Formula  System  Method  Remark  Result
F/Si₀.₅Ge₀.₅(100)-(2×1) at a coverage of one F on each dimer atom  etch step (*Ge)(*Si)GeF2 + HF(g) → (*Ge)GeF3 + *SiH (HF breaking the Ge-Si back bond; once the site has reacted with 1 F2), Ge centre, initial d(Ge–F) = 1.72, 1.78 Å, d(Ge–Si) = 2.40 Å, d(Ge–Ge) = 2.43 Å, breaking the bond initially 2.40 Å long, 1.22 nm² cell  rev-vdW-DF2//r2SCAN+rVV10  r2SCAN+rVV10 missed its lab check on barriers; one random arrangement of the alloy  activation energy from the adsorbed state 1.86 eV; barrier height relative to the separated reactants 1.40 eV; reverse barrier height 1.57 eV
α-cristobalite SiO2(101) with 4.9 single silanols per nm²  reaction O-ZnCl* + Sb(SiMe3)3 → O-Zn(Sb(SiMe3)2)* + SiMe3Cl (ligand swap with a co-reactant; following O-H* + ZnCl2 → O-ZnCl* + HCl; the grafted Zn is bonded to one O and one OH of the surface), 1.63 nm² cell  rev-vdW-DF2//r2SCAN+rVV10  not checked against measurements; a lower path may exist  activation energy from the adsorbed state 1.36 eV; transition state energy with respect to the isolated reactants -0.03 eV; reverse reaction barrier relative to the adsorbed product state 1.14 eV
monoclinic HfO₂(1̄11), bare  reaction N2H4 → NHNH2* + H* (dissociative adsorption), A_cell = 1.31 nm²  HSE06-D3(BJ)//r2SCAN+rVV10  r2SCAN+rVV10 missed its lab check on barriers; a higher saddle may lie on the way  activation energy from the adsorbed state 0.77 eV; ETS relative to the separated reactants -1.21 eV; activation barrier for the reverse reaction 0.01 eV
a-Hf₂Si₂O₅N₂  reaction Hf-O + NH3 → Hf-NH2 + H-O of one molecule with one Hf-O bond, bond with min. ETS among those tested  PBE0-D3(BJ) on r2SCAN+rVV10 geometries  barely checked against measurements; a learned potential made the glass; probably about 0.2 eV too low, to judge by coupled cluster on molecules; the search is unsure in glasses with a metal; includes the molecule's move from another atom, where it may react more easily  activation energy relative to the molecule's lowest-energy state next to the bond 0.35 eV